DFT results

formula	symmetry	case	functional	remark	result
O vacancy near the amorphous HfO2/amorphous InGaZn4O7 interface	-	0.8 Å into the amorphous HfO2 from interface 2, total charge 0, reaction: the O vacancy + H2 → 2 H on its cations	HISS	one path at one site in one model; may include a change elsewhere in the stack; not checked against measurements	reverse barrier 1.63 eV
a-InGaZnO4 model prepared by cooling at 270 K/ps	-	In atom (bonded to 5 O; 3.79 Å from the defect) at interstitial H (charge -1; as a hydroxyl; nearest metals Ga at 2.5 Å, Zn at 2.6 Å, Ga at 2.6 Å, In at 2.8 Å and Ga at 3.0 Å)	r2SCAN	not checked against measurements; a learned potential made the glass; metals trap two of the electrons, and in HSE06 such forms are almost never as stable as charge +1; includes a lasting rearrangement of the glass; without the cell's charged background, about 0.2 eV higher per unit of positive charge; with the core hole its sign may differ	initial-state In 1s binding-energy shift (relative to its element's mean in the defect-free film) 0.36 eV; initial-state In 1s binding-energy shift (relative to the same atom without the defect) 0.00 eV
Si (silicon)	-	defect pair of interstitial carbon and interstitial hydrogen, charge 0, C1 symmetry	RPBE at r2SCAN's lattice	-	bond length C-H (at the defect, 64-site cell, one k-point) 1.106 Å
gas-phase reaction ZnEt2(OMe2) → ZnEt2 + Me2O	-	-	PBE0-D3(BJ)	not checked against measurements; a ligand is only loosely held	bond dissociation enthalpy at 298 K 24.0 kJ/mol; reaction entropy at 298 K and 1 bar 154 J/(mol K)
GaN (gallium nitride)	-	palladium replacing gallium, with the pure elements as reservoirs	HSE06	a hybrid suits this metal reservoir poorly; not checked against measurements	formation energy with Fermi level at valence band top (charge -2) 10.24 eV
gas-phase dissociative electron attachment e⁻ + Ni(OMe)2 → Ni(OMe) + OCH3⁻	-	-	ωB97M-V//ωB97X-D3(BJ)	not checked against measurements	thermochemical threshold energy at 0 K 2.11 eV
gas-phase reaction Co(MeCp)(cod) → Co(MeCp) + cod	-	cod: 1,5-cyclooctadiene	a collision-limit estimate on ωB97M-V//PBE0-D3(BJ)	not checked against measurements; unsure, as CCSD(T) disagrees	log10 of an upper bound on the high-pressure rate constant in s⁻¹ (200 °C) -4.9; log10 of an upper bound on the high-pressure rate constant in s⁻¹ (300 °C) -0.3; log10 of an upper bound on the high-pressure rate constant in s⁻¹ (400 °C) 2.9
a shorted capacitor of polar (Pca21) Hf0.5Zr0.5O2 (001) between RuAl(110) electrodes	-	8 cation planes thick, ordered alloy, CsCl-type RuAl strained to fit the film, abrupt single-domain model, polarization counted from cubic fluorite, polarized from bottom to top, with one O vacancy in the outermost layer at the top interface, one per 79 Å², neutral cell	r2SCAN+rVV10	not checked against measurements	vacancy formation energy (relative to O2 at 0 K, uncorrected) 3.99 eV; number of electrons that the defect gives the bottom electrode's own atoms (Bader) -0.04; number of electrons that the defect gives the top electrode's own atoms (Bader) 1.08
reaction Si2* → 2 Si* on Si-terminated tetragonal WSi2(112)	-	-	RPBE//rev-vdW-DF2	the surface itself rearranges; the saddle has no imaginary mode on a rigid slab	activation barrier from the adsorbed reactant 0.25 eV
zinc-blende InP	F-43m	Ga on P's site, net spin 1 μB at charge -1 and 0 μB at charge -2	HISS	from an extrapolated curve; such barriers missed their lab check, and real ones can be far lower	classical capture barrier from the configuration-coordinate curves (hole capture at charge -2) 1.33 eV
NH2- and NH-covered beta-phase Si3N4(0001) (6.0 and 6.0 per nm², respectively)	-	Al atom (in C2H7AlN; bonded to N and C, and to 3 N of the surface) of the adsorbed product of the step N-AlEt2* + NH3 → N-AlEt(NH2)* + C2H6 (earlier: AlEt3 monomer binds at N-H and loses Et as C2H6), coverage 0.67 per nm²	r2SCAN on r2SCAN+rVV10 geometries	the product may have lower forms	Bader charge of Al (ground state) 2.39 e; Bader charge of Al (with the core hole, counting its charge) 2.58 e; adsorbate's gain of Bader electrons with the core hole (which overstates the charge transfer) 0.43
layer of SiO2 on top of Si3N4	-	Si atom (bonded to 3 N at 1.83 to 1.91 Å; 0.0 Å from the defect's centre; 6.9 Å into the amorphous Si3N4 from the interface) at a Si dangling bond (backed by three N) (charge -1; 6.9 Å into the amorphous Si3N4 from the interface) in a stack	r2SCAN ΔSCF on HSE06 geometries	atoms' shifts narrowly missed their lab check; one small model of the interface; the frozen core made Si's shifts 12% too large in test molecules	core-level Si 2p binding-energy shift (relative to the mean line inside the amorphous Si3N4 without the defect) -2.50 eV
wz-AlN with a cation-site Yb concentration of 8.33%	-	stress-free, one quasi-random Al44Yb4N48 cell, single domain	HSE06	the same calculation in r2SCAN+rVV10 missed its lab check	piezoelectric constant d33 7.6 pm/V; piezoelectric constant d31 -3.1 pm/V; piezoelectric constant d15 -2.8 pm/V; piezoelectric constant d33,f of a clamped film (along c) 5.35 pm/V
SiMe2(NMe2)2 adsorbed on bare β-Ga2O3(010)	-	coverage 0.73 per nm², intact	RPBE-D3//r2SCAN+rVV10	not checked against measurements; the surface is metastable, as it has a lower form; at best metastable, as a reacted form is lower in r2SCAN+rVV10	adsorption energy (negative if bound) -2.12 eV
HfO2 + 3.12 at.% Ba (cation basis), orthorhombic Pbca, antipolar, with 1.56% of O sites empty to balance the dopant charge	-	clamped to the polar phase's (001) plane at -2% biaxial strain, in its own lowest orientation, one quasi-random Hf31BaO63 cell	HSE06 on r2SCAN+rVV10 geometries	not checked against measurements	theoretical band gap (counting any defect levels) 5.8 eV
interstitial hydrogen near the interface between amorphous Al2O3 and the underlying amorphous InGaZnO4	-	5.2 Å into the amorphous Al2O3 from interface 2, bonded to 1 O at charge +1, bonded to 1 Al at charge -1	r2SCAN	one site in one model; one charge is only metastable; the same calculation in HSE06 missed its lab check	transition level above valence band of amorphous InGaZnO4 (+1/0) 4.47 eV; transition level above valence band of amorphous InGaZnO4 (+1/-1) 2.82 eV